[SevenNet-l3i5 (machine-learned potential)] Pd₄CuIn₃ (space group P4/mmm, #123): V/N = 17.0 Å^3/atom
[PBEsol] MgLaZn (space group P6̄2m, #189): V/N = 24.2 Å^3/atom
[r2SCAN] Pb8Cd2SeS5Te4 (space group Cm): V/N = 28.7 Å^3/atom
[PBEsol] ZrTaSi (space group I4/mmm, #139): V/N = 17.7 Å^3/atom
[PBEsol] SmNi₂Sb₂ (space group P4/nmm, #129) (remark: not the ground state): V/N = 19.3 Å^3/atom
[PBEsol] caesium calcium bromide (space group Cmcm, #63): V/N = 34.7 Å^3/atom
[PBEsol] Hg8Se3STe4 (space group C2): V/N = 31.2 Å^3/atom
[HSE06] SrMg₃C₈ (space group Cm, #8): V/N = 13.9 Å^3/atom
[HSE06] Rh₂Al₂Ge (space group P3̄m1, #164): V/N = 15.2 Å^3/atom
[r2SCAN] BaCaSi (space group Pnma): V/N = 33.1 Å^3/atom
[r2SCAN] Pt2PTe3 (space group P-3m1): V/N = 23.7 Å^3/atom
[PBEsol] CsSnBiI5Br (space group Cc): V/N = 42.7 Å^3/atom